Calculated properties

PET-MAD-S 1.6 (machine-learned potential) run on rhombohedral TiSiC2 (R3m, No. 160) finished: volume per atom = 11.7 Å³ per atom
rev-vdW-DF2 run on orthorhombic BaSrRu2O6 (Imm2, No. 44), under 20 GPa pressure finished: density of electronic states g(E) within roughly 0.2 eV on either side of the Fermi level = 0.658 states/eV per atom, electron spin polarization in an energy window around E_F = 5.92 %, max. atomic spin moment m_s = 0.797 μ_B